DFT results

According to LAK on r2SCAN geometries, an O atom (bonded to 2 In, 1 Ga and 1 Zn; 4.00 Å from the defect) at interstitial H (charge -1; as a hydroxyl; nearest metals In at 2.4 Å, In at 2.5 Å, In at 2.9 Å, Ga at 2.9 Å and Ga at 3.3 Å) in amorphous In-Ga-Zn oxide (In:Ga:Zn = 3:1:1) (remark: such values missed their lab check; a learned potential made the glass; metals trap two of the electrons, and in HSE06 such forms are almost never as stable as charge +1) has a ¹⁷O NMR quadrupolar coupling parameter C_Q of 2.17 MHz.
At the r²SCAN level, Te on O's site in monoclinic ZrO2 in P21/c (on the O site with 4 Zr neighbours at a mean 2.21 Å, net spin 1 μB at charge +3 and 0 μB at charge +2, in a metastable form at charge +2) (remark: it has rearranged away from the named sites; one charge is never the lowest (negative U); from an extrapolated curve; such barriers missed their lab check, and real ones can be far lower) shows a height of the crossing point above the initial-state minimum in the configuration coordinate diagram, electron capture at q = +3 of 0.35 eV.